crystal; space group; case; method; result
InAlO₃; P6₃/mmc; +1.5% biaxial strain parallel to (0001); DFT (PBEsol); "harmonic average of the effective mass of holes over crystal directions 1.384 m0; E(ε) − E(0) 4.575 meV/atom; direction-averaged in-plane stress σ_ip (positive for tension) 4.583 GPa"
Fe2PtPd; Pmmm; -; BLYP; theoretical band-gap energy 0.00 eV